Simulation summary

When the gas-phase protolysis Al(C2H5)3 + CH3CH2OH → Al(CH3CH2O)(C2H5)2 + C2H6 is calculated with ωB97X-D3(BJ), the change in entropy from reactants to products at 298 K and 1 bar is -8.6 J/(mol K) and the zero-point energy difference (products minus reactants) is 3.7 kJ/mol.
We ran rev-vdW-DF2 on an ordered monolayer of the thiol C12H26S (R-SH → RS* + ½ H2, R = dodecyl) on pristine (110) face of NiAl (remark: this kind of calculation missed its lab check) and found that its energetically most favourable coverage on a per-molecule basis, of 3.46 and 4.33 is 3.46 molecules/nm².
When the ligand transfer F* + HCOOH → HCOO* + HF, which hands HCOO to a top Al atom (originally bonded to 2 O and 2 F) on a-Al2O3 surface, F surface density 7.2 nm⁻² (lateral cell area of 1.11 nm²) is calculated with RPBE//r2SCAN+rVV10 (remark: not checked against measurements; one patch of a glass that a learned potential made; the ligand ends on another atom; the surface is metastable, as it has a lower form), the reaction energy from the separated reactants to the separated products is 0.38 eV.
When the reaction In* + NMe3(g) → In(NMe3)* at a top In atom (originally bonded to 3 O and 3 F) on fluorinated bixbyite In2O3(111), F areal density 3.4 × 10¹⁴ cm⁻² (lateral cell area of 1.78 nm²) is calculated with HSE06-D3(BJ)//r2SCAN+rVV10 (remark: not checked against measurements; a state may be metastable), the reaction energy of ligand uptake is -0.72 eV.